DFT results

[GGA-PBEsol] GeSi2C2Sn [Imm2, no. 44], +1% uniaxial strain along [010]: volume = 15 Å³/atom
[revPBE] beta-NiGa, on the lattice of NiAl: net magnetic moment = 0.0 μB/atom
[GGA-PBE] Ag2MnSn [Fm-3m, no. 225]: largest spin moment on one atom = 3.936 μB
[SevenNet-0 (machine-learned potential)] Cu3Au2Ag3Sn4 [P2/m]: shear modulus (Hill average) = 8.38 GPa, Young's modulus (Hill average) = 24.04 GPa, Poisson's ratio (Hill average) = 0.435, longitudinal speed of sound in a polycrystal = 2.700 km/s, transverse speed of sound in a polycrystal = 0.918 km/s, elastic Debye temperature = 116.0 K
[PBE+U] Na3Tl3CoO4 [P6_3mc, no. 186]: volume = 18 Å³/atom
[PET-OMat-S (machine-learned potential)] PtRuGeSi [P2_1, no. 4]: formation energy = -0.4 eV/atom
[GGA-PBE] Ge5C3 [P-43m, no. 215], +2% uniaxial strain along [001]: volume = 15 Å³/atom
[GGA-PBE] Sc2Al3BN6 [P3m1, no. 156]: hole mass (harmonic mean over directions) = 1.397 m_e